Calculated properties

formula	space group	theory	CBM effective mass [m_0]
cubic Tl6CdI2Br6	Fm-3m	r²SCAN+rVV10	0.58
tetragonal Ba2CuO2I2	I4/mmm	r²SCAN+rVV10	0.99